Computed values

formula	case	theory	remark	result
rearranged form of amorphous HfO2 with F, then modified (added HF: 1.7 per nm²)	recoil ejection of HfF5 from the surface, whole-group outward normal kick of HfF5 (shared ligands counted), surface bonds 1 Hf-O + 4 F-Hf, Hf depth 1.84 Å below the highest atom, 1.19 nm² cell at 0 K	r2SCAN molecular dynamics	not checked against measurements; may be off, as the trajectory didn't conserve energy well; a weaker kick sends it skimming sideways, and might free it in the end; a learned potential made the glass; the threshold for a recoil of one of its atoms alone could be quite different	E_th (Hf ejected as HfF4) 9.99 eV
4H-SiC	complex of Si-site vanadium and a C-on-Si antisite, energetically preferred configuration in each charge state	DFT-HSE06	not checked against measurements	acceptor ionization energy (0/-) 2.05 eV; dε(0/-1)/dP, referenced to the VBM 16 meV/GPa; rate of change with pressure of E_C − E_T for the (0/-1) level -13 meV/GPa
AlN(0001) with NH2 (θ = 3/4) and NH3 (θ = 1/4) coadsorbed on separate top-layer Al atoms	C atom (in CO2; bonded to 2 O, and to N of the surface) of reacted CO2 (turned into CH2NO2 (with NH2 from the slab, on Al)), adsorbed at an areal density of 1.00/nm²	r2SCAN on r2SCAN+rVV10 geometries	the slab has an unscreened polarization field; other products may be lower	initial-state Bader charge of C (no core hole) 2.15 e
bare m-ZrO2(-111) surface	etch step *ZrBr + HBr(g) → *ZrBr-Br + H (on 1 O), where Br is shared with Zr (HBr splitting its H-Br bond; once the site has reacted with 1 HBr), surface area of 1.33 nm² per cell	RPBE//r2SCAN+rVV10	not checked against measurements; other bonds change too; the product isn't quite the equation's	energy of reaction, separated reactants to product -0.40 eV